First-principles data

Crystal, Space group, System, Theory, Result
ScAl3S4F4, P3m1, with the lattice vectors of Al3GaS4F4, SevenNet-0+D3(BJ) (machine-learned potential), bulk modulus 31 GPa
HfSnSi4CGe5, R3, -, DFT (LDA), calculated band gap 0.00 eV